r²SCAN-D4//ωB97X-D3(BJ) predicts that the gas-phase ion-pair formation e⁻ + MoO2(NEt2) → MoO(NEt2)⁺ (rearranged) + O⁻ + e⁻ (remark: not checked against measurements) has a thermochemical threshold energy at 0 K of 12.08 eV.